Compound, Symmetry, System, Method, ΔE_sub [eV]
Ca5Cu2Cd, Fmmm, "Sr substituting for Ca (9-fold site), 1 in 20", SevenNet-l3i5 (machine-learned potential), 0.14